Formula	Method	Energy relative to the Cccm structure [meV/atom]
fcc tantalum metal	MACE-MPA-0 (machine-learned potential)	137.2